Formula & Case & Theory & Mean anion travel with respect to the cation sublattice [Å] & Path-averaged dynamical charge of the anion [e] \\
\hline
polar o-Hf$_{0.5}$Zr$_{0.5}$O$_2$ with 3.12% of the cations replaced by Zn and 1.56% of the O sites left vacant as compensation & (001) epitaxial film, biaxial strain of -2%, alloy modelled by one Zr$_{16}$Hf$_{15}$ZnO$_{63}$ SQS, spatially uniform switching where the spacer layers turn polar and the polar layers turn into spacers & r2SCAN+rVV10 & 0.579 & -2.04 \\